{"formula": "Co-Cu compound Co₃Cu", "sg": "I4/mmm", "xc": "r2SCAN+rVV10", "average DOS within approximately ±0.2 eV of the Fermi level [states/eV per atom]": 0.845, "average vF [10⁵ m/s]": 3.188, "spin polarization near the Fermi level [%]": -71.23, "largest on-site spin moment [Bohr magnetons]": 1.994}
{"formula": "VWSiGe", "sg": "Pmm2", "xc": "v2-sregTM", "average DOS within approximately ±0.2 eV of the Fermi level [states/eV per atom]": 0.630}
{"formula": "Ba-Ga-In compound BaGa₃In", "sg": "I4mm", "case": "at the lattice parameters of BaGa₃Al", "xc": "HISS", "average DOS within approximately ±0.2 eV of the Fermi level [states/eV per atom]": 0.209}
{"formula": "Ta2PtPd", "sg": "Cmmm", "xc": "HISS", "average DOS within approximately ±0.2 eV of the Fermi level [states/eV per atom]": 0.456, "average vF [10⁵ m/s]": 6.936}